Computed values

With DFT-r2SCAN, we obtain for Ru3Si4 (I4_122, No. 98) a root-mean-square Fermi velocity of 2.24 10⁵ m/s, a plasma frequency along a of 2.25 eV, a plasma frequency along b of 2.25 eV and a plasma frequency along c of 2.03 eV. With DFT-r2SCAN, we obtain for Zr2Ta4Ni6Al (R-3m, No. 166) a root-mean-square Fermi velocity of 2.34 10⁵ m/s, a plasma frequency along a of 3.01 eV, a plasma frequency along b of 3.01 eV and a plasma frequency along c of 2.36 eV. With DFT-r2SCAN, we obtain for LaIr5 (P6/mmm) a root-mean-square Fermi velocity of 3.82 10⁵ m/s, a plasma frequency along a of 4.59 eV, a plasma frequency along b of 4.59 eV and a plasma frequency along c of 6.15 eV. Calculations on MnP-type RhSi with DFT-r2SCAN yield a root-mean-square Fermi velocity of 3.52 10⁵ m/s, a plasma frequency along a of 1.24 eV, a plasma frequency along b of 3.45 eV and a plasma frequency along c of 2.32 eV. With DFT-r2SCAN, we obtain for MoIr2 (Cmcm, No. 63) a root-mean-square Fermi velocity of 5.52 10⁵ m/s, a plasma frequency along a of 7.26 eV, a plasma frequency along b of 4.50 eV and a plasma frequency along c of 5.93 eV. With DFT-r2SCAN, we obtain for B2 NiBe a root-mean-square Fermi velocity of 4.92 10⁵ m/s, a plasma frequency along a of 6.59 eV, a plasma frequency along b of 6.59 eV and a plasma frequency along c of 6.59 eV. With DFT-r2SCAN, we obtain for Ta3NbNi2 (Fd-3m, No. 227) a root-mean-square Fermi velocity of 1.54 10⁵ m/s, a plasma frequency along a of 2.25 eV, a plasma frequency along b of 2.25 eV and a plasma frequency along c of 2.25 eV. Calculations on PrRu2Si2 (I4/mmm, No. 139) with DFT-r2SCAN yield a root-mean-square Fermi velocity of 6.04 10⁵ m/s, a plasma frequency along a of 3.92 eV, a plasma frequency along b of 3.92 eV and a plasma frequency along c of 5.94 eV. With DFT-r2SCAN, we obtain for cubic Laves phase LaAl2 a root-mean-square Fermi velocity of 4.54 10⁵ m/s, a plasma frequency along a of 3.84 eV, a plasma frequency along b of 3.84 eV and a plasma frequency along c of 3.84 eV. Calculations on Ru2GaAl (Fm-3m, No. 225) with DFT-r2SCAN yield a root-mean-square Fermi velocity of 5.69 10⁵ m/s, a plasma frequency along a of 7.23 eV, a plasma frequency along b of 7.23 eV and a plasma frequency along c of 7.23 eV. With DFT-r2SCAN, we obtain for fct CoPt a root-mean-square Fermi velocity of 6.00 10⁵ m/s, a plasma frequency along a of 7.26 eV, a plasma frequency along b of 7.26 eV and a plasma frequency along c of 6.38 eV. Calculations on Heusler Co2MnSi (Fm-3m) with DFT-r2SCAN yield a root-mean-square Fermi velocity of 6.01 10⁵ m/s, a plasma frequency along a of 4.86 eV, a plasma frequency along b of 4.86 eV and a plasma frequency along c of 4.86 eV. With DFT-r2SCAN, we obtain for Ti3ReNiCu3 (P4mm, No. 99) a root-mean-square Fermi velocity of 3.56 10⁵ m/s. With DFT-r2SCAN, we obtain for CoCu3Al4 (P4/mmm) a root-mean-square Fermi velocity of 8.50 10⁵ m/s, a plasma frequency along a of 5.90 eV, a plasma frequency along b of 5.90 eV and a plasma frequency along c of 3.06 eV. Calculations on HfNi3 (Pm-3m, No. 221) with DFT-r2SCAN yield a root-mean-square Fermi velocity of 4.50 10⁵ m/s, a plasma frequency along a of 2.45 eV, a plasma frequency along b of 2.45 eV and a plasma frequency along c of 2.45 eV. Calculations on Th3ZrNi4 (Pmm2) with DFT-r2SCAN yield a root-mean-square Fermi velocity of 3.48 10⁵ m/s, a plasma frequency along a of 3.87 eV, a plasma frequency along b of 3.15 eV and a plasma frequency along c of 2.61 eV. With DFT-r2SCAN, we obtain for Hf2GaAl (I4_1md, No. 109) a root-mean-square Fermi velocity of 4.51 10⁵ m/s, a plasma frequency along a of 3.89 eV, a plasma frequency along b of 3.89 eV and a plasma frequency along c of 2.43 eV. With DFT-r2SCAN, we obtain for C15 YAl2 a root-mean-square Fermi velocity of 4.25 10⁵ m/s, a plasma frequency along a of 3.70 eV, a plasma frequency along b of 3.70 eV and a plasma frequency along c of 3.70 eV. With DFT-r2SCAN, we obtain for Ta2NiAl3 (R-3m, No. 166) a root-mean-square Fermi velocity of 3.82 10⁵ m/s, a plasma frequency along a of 3.39 eV, a plasma frequency along b of 3.39 eV and a plasma frequency along c of 3.79 eV. With DFT-r2SCAN, we obtain for VRu3Ir2 (Cmcm, No. 63) a root-mean-square Fermi velocity of 3.98 10⁵ m/s, a plasma frequency along a of 4.77 eV, a plasma frequency along b of 4.68 eV and a plasma frequency along c of 3.83 eV. With DFT-r2SCAN, we obtain for Co2VGa (Fm-3m, No. 225) a root-mean-square Fermi velocity of 3.59 10⁵ m/s, a plasma frequency along a of 2.81 eV, a plasma frequency along b of 2.81 eV and a plasma frequency along c of 2.81 eV. With DFT-r2SCAN, we obtain for Mn5Co6Si (Immm, No. 71) a root-mean-square Fermi velocity of 2.36 10⁵ m/s, a plasma frequency along a of 2.65 eV, a plasma frequency along b of 2.59 eV and a plasma frequency along c of 2.47 eV. Calculations on ScFeCo (Imma, No. 74) with DFT-r2SCAN yield a root-mean-square Fermi velocity of 4.08 10⁵ m/s, a plasma frequency along a of 3.68 eV, a plasma frequency along b of 4.20 eV and a plasma frequency along c of 3.69 eV. Calculations on ScHf3Al8 (R3m, No. 160) with DFT-r2SCAN yield a root-mean-square Fermi velocity of 3.38 10⁵ m/s, a plasma frequency along a of 2.47 eV, a plasma frequency along b of 2.47 eV and a plasma frequency along c of 2.55 eV. Calculations on Sc4Fe3Co5 (P-6m2, No. 187) with DFT-r2SCAN yield a root-mean-square Fermi velocity of 2.53 10⁵ m/s, a plasma frequency along a of 2.90 eV, a plasma frequency along b of 2.90 eV and a plasma frequency along c of 3.02 eV. Calculations on ReRu2Ir (Cmcm) with DFT-r2SCAN yield a root-mean-square Fermi velocity of 5.66 10⁵ m/s, a plasma frequency along a of 5.91 eV, a plasma frequency along b of 5.87 eV and a plasma frequency along c of 4.80 eV. Calculations on Co3BeAl2 (P-3m1, No. 164) with DFT-r2SCAN yield a root-mean-square Fermi velocity of 6.23 10⁵ m/s, a plasma frequency along a of 5.10 eV, a plasma frequency along b of 5.10 eV and a plasma frequency along c of 4.94 eV. Calculations on CoAl5 (I4/mcm, No. 140) with DFT-r2SCAN yield a root-mean-square Fermi velocity of 4.10 10⁵ m/s, a plasma frequency along a of 2.86 eV, a plasma frequency along b of 2.86 eV and a plasma frequency along c of 2.14 eV. Calculations on MoNi12Zn3 (P4/mmm, No. 123) with DFT-r2SCAN yield a root-mean-square Fermi velocity of 2.14 10⁵ m/s, a plasma frequency along a of 3.02 eV, a plasma frequency along b of 3.02 eV and a plasma frequency along c of 1.21 eV. With DFT-r2SCAN, we obtain for fluorite-type CoSi2 a root-mean-square Fermi velocity of 7.98 10⁵ m/s, a plasma frequency along a of 6.54 eV, a plasma frequency along b of 6.54 eV and a plasma frequency along c of 6.54 eV. With DFT-r2SCAN, we obtain for Ni8Si (I4/mmm, No. 139) a root-mean-square Fermi velocity of 3.86 10⁵ m/s, a plasma frequency along a of 5.36 eV, a plasma frequency along b of 5.36 eV and a plasma frequency along c of 5.58 eV. With DFT-r2SCAN, we obtain for ScHfCuAl3 (R3m) a root-mean-square Fermi velocity of 4.16 10⁵ m/s, a plasma frequency along a of 4.11 eV, a plasma frequency along b of 4.11 eV and a plasma frequency along c of 4.24 eV.